{"formula": "ScLaGe2O7", "sg": "C2, monoclinic", "xc": "hybrid DFT (HSE06)", "calculated energy band gap [eV]": 5.84}
{"formula": "Ho(TeO3)Cl", "sg": "Pnma", "xc": "r2SCAN+rVV10", "remark": "4f levels left out", "calculated energy band gap [eV]": 4.25}
{"formula": "ThTe2Br2", "sg": "C2/m", "xc": "G0W0 with spin-orbit coupling", "calculated energy band gap [eV]": 1.02}
{"formula": "Fe3CoAl4", "sg": "P4/mmm", "xc": "DFT (r2SCAN)", "calculated energy band gap [eV]": 0.00}